Simulation summary

sulvanite copper tantalum sulfide / HSE06 / mean atomic volume 21.7 Å^3/atom
orthorhombic Mg₃V₂O₈ (magnesium orthovanadate) (Cmce, No. 64) / HSE06 / highest Γ-point phonon frequency without LO–TO splitting (HSE06) 951 cm^-1 / HSE06 Raman efficiency of the most intense line above 50 cm⁻¹ 162.9 10⁻⁹ per cm and steradian / total Raman dS/dΩ (HSE06, non-LO modes with ω > 50 cm⁻¹) 389.0 10⁻⁹ per cm and steradian / HSE06 area fraction of the strongest peak in the Raman spectrum 42 % / wavenumber of the most intense Raman band calculated with HSE06 911 cm^-1
monoclinic InZnAgSe₃ (Cm, No. 8) / HSE06 / ΔH_f -0.64 eV atom⁻¹
monoclinic BiLaCaSrO₆ (Pc, No. 7) / r2SCAN+rVV10 / mean atomic volume 14.7 Å^3/atom
hexagonal Ir₃Sc₃Ge₂B (P6̄2m, No. 189) / r2SCAN with the coupling to phonons / electronic specific heat coefficient γ calculated with r2SCAN 9.87 mJ/(mol K²)
hexagonal SnNi₃ / PBEsol / shear modulus of elasticity 75 GPa / E 200 GPa
tetragonal ZnHf₂ (I4/mmm, No. 139), (116) surface / r2SCAN+rVV10 / E_surf 2.32 J m-2
orthorhombic Ga₄Ca₃O₉ (Cmm2, No. 35) / r2SCAN0 / total magnetic moment per atom 0.00 μB per atom
monoclinic NiNb₃Si₃ (C2/m, No. 12), (101̄) surface, no spin / r2SCAN / electron work function 4.14 eV
Mg6Au (Cmcm) / r2SCAN / calculated band gap E_g 0.00 eV
tetragonal InTcTi₂ (P4/mmm, No. 123) / anisotropic Eliashberg theory in r2SCAN / anisotropic Eliashberg Tc with the r2SCAN functional (incl. SOC correction, if any) 0.0 K
orthorhombic CaGe₂O₃ (Pnma, No. 62) / r2SCAN / mass per unit volume 4.27 g/cm³ / energy relative to competing phases 302 meV/atom / cohesion energy 4.85 eV atom⁻¹
rhombohedral trinickel diselenide / r2SCAN / ΔH_f -0.29 eV atom⁻¹ [observed: formation enthalpy = -179.5 kJ/mol (298.15 K, direct reaction calorimetry)]
monoclinic Au₅Pd₅Mn₂ (C2/m, No. 12), (101̄) surface / r2SCAN / E_surf 1.45 J m-2
trigonal GaCo₃Fe₂ (P3̄m1, No. 164), gap: HSE06, wavelength: 365, period: 100, width: 30, height: 150 / Meep, on PBEsol / 365 nm extinction ratio as a wire-grid polarizer 27.7 dB / wire-grid transmittance T at λ = 365 nm 70 %
Li2HgSiTe4 (I-42m) / HSE06 / calculated E_g^dir 1.57 eV